MgO, Na–vacancy defect pair (NaMg–VO), charge 0, spin 1/2, about C4v symmetry, nucleus: Mg with 5 O at 2.03 to 2.09 Å, with the most spin by HSE -> ²⁵Mg quadrupolar coupling constant CQ 5.22 MHz, asymmetry parameter of the electric-field-gradient (EFG) tensor 0.00, Voronoi spin population of the atom 0.156 electrons, s-projected spin magnetization within the atom's PAW sphere 0.007 electrons, p-orbital spin population in the atom's PAW sphere 0.009 electrons, d-projected spin magnetization within the atom's PAW sphere 0.004 electrons
theta-Al2O3, F–Mg defect pair (FO–MgAl), charge +1, spin 1/2, on the O site with 3 Al at a mean 1.83 Å and the Al site with 6 O at a mean 1.93 Å, about C1 symmetry, nucleus: Mg with 5 O at 1.93 to 2.10 Å and 1 F at 2.13 Å, part of the defect, 2.1 Å from the atom with the most spin by PBEsol on HSE06 geometries (remark: HSE06, which gave the structure, may spread the hole too far) -> ²⁵Mg quadrupolar coupling constant CQ -10.1 MHz, Voronoi spin population of the atom -0.002 electrons